First-principles data

When AgAuZnSiTe4 (space group No. 82) is calculated with r2SCAN, the max. Γ phonon freq. (computed cell) is 335.2 cm^-1 and the ΔE_mix vs. I-42m Au2ZnSiTe4 and I-42m Ag2ZnSiTe4 is 1.515 meV/atom.